B2 CoFe (Pm-3m, no. 221), (110) facet, 5.9 Å film; EAM (force field); surface energy γ 1.76 J/m²
LiGe (I41/amd, no. 141); PBEsol; lattice constant a 4.016 angstrom; length of lattice vector c 22.87 angstrom; theoretical density 4.299 g/cm³; average distance from each atom to its closest neighbor 2.679 angstrom; minimum nearest-neighbour distance 2.663 angstrom; vs experiment: a = 4.053, c = 23.282 Å (high-pressure phase, powder); LiGe (I41/a): density 3.75 g/cm³
In5AlAs4P2 (Pmm2, no. 25); r²SCAN; mean bond length at the As site for 4-fold coordination 2.609 angstrom
marcasite-type nickel diantimonide, (010) facet, 9.6 Å film; PBE; work function φ 4.53 eV
C15 HfW2 (Fd-3m), neutral Hf-on-W antisite, 24-atom cell; r²SCAN; electronic DOS in a window of about ±0.4 eV centered on the Fermi energy 0.465 states/eV per atom
gold, (110) film, about 9 Å thick, with Ni for the outermost Au; LDA; electronic DOS in a window of about ±0.2 eV centered on the Fermi energy 1.215 states/eV per atom; spin polarization near EF -60.59 %; maximum site-projected spin moment 0.487 μB
baddeleyite (zirconia), (010) facet, 7.8 Å film; HSE06 (remark: doubtful: the cell's symmetry or starting geometry may have kept it from a lower structure); electron affinity χ 1.44 eV; vs experiment: ZrO2 (phase not stated): electron affinity 2.07 eV
In2NSb (R3m), (11-20) surface, 7.8 Å film; RPBE (remark: doubtful); electronic DOS in a window of about ±0.2 eV centered on the Fermi energy 0.141 states/eV per atom
rock-salt PbTe (Fm-3m), As substituting for Te, 1 in 16; PBEsol (remark: doubtful); substitution energy 1.10 eV
ZrTaAlC (P-3m1); PBE; heat of formation -0.62 eV per atom
Hf3TaSSe7 (Cm, no. 8), sheet, 2 layers; PBE; work function φ 4.99 eV
arsenic, sheet; HSE06; calculated widest gap in the density of states around EF 1.263 eV; calculated energy separation between the highest filled and lowest empty states 1.263 eV
Al8SbAs5Bi2 (I-42m, no. 121); PBE; heat of formation -0.26 eV per atom
AgCu2Sn (Pmn21), (100) surface, 6.7 Å film; revPBE (remark: doubtful: it includes the strain energy of another functional's geometry); surface energy γ 0.66 J/m²
In3Al2As2Sb3 (Imm2, no. 44), (100) facet, 6.7 Å film; PBE; surface energy γ 0.47 J/m²
HgZnS2 (P3m1, no. 156), Ga_Zn, 1 in 9; PBE; substitution energy 0.88 eV